With CHGNet 0.3.0 (machine-learned potential), we obtain for orthorhombic ordered Rb0.5K0.5CO (Cmcm) (+3% uniaxial strain along [010]) an E(ε) − E(0) of 2.697 meV per atom and a stress along the uniaxial loading direction (positive for tension) of 1.439 GPa.
With MACE-MPA-0 (machine-learned potential), we obtain for NbV3Mo2Si2 (Pmm2) (+0.5% uniaxial strain along [010]) an E(ε) − E(0) of 0.379 meV per atom and a stress along the uniaxial loading direction (positive for tension) of 1.672 GPa.